Computed values

Crystal	Space group	Theory	Result
In3AlGa2Se6	Cm	PBE+D3(BJ)	density 5.625 g/cm³; mean distance to the nearest neighbour 2.568 Å; lattice constant a 11.25 Å; lattice constant b 3.960 Å; lattice constant c 13.90 Å; β of the conventional cell 110.1 °
Zr2NbSiN2	Cm	PBEsol	density 6.065 g/cm³; mean distance to the nearest neighbour 2.126 Å; lattice constant a 9.758 Å; lattice constant b 6.271 Å; lattice constant c 6.738 Å; β of the conventional cell 118.3 °
Na3In	Fm-3m	PBE	density 2.547 g/cm³; mean distance to the nearest neighbour 3.389 Å; lattice constant a 7.826 Å; mean distance from Na to its 8 nearest neighbours 3.389 Å; mean distance from In to its 8 nearest neighbours 3.389 Å
HfTiGe2O8	I-4m2	PBE	density 6.092 g/cm³; mean distance to the nearest neighbour 1.813 Å; lattice constant a 6.585 Å; lattice constant c 6.282 Å; mean distance from Ge to its 4 nearest neighbours 1.762 Å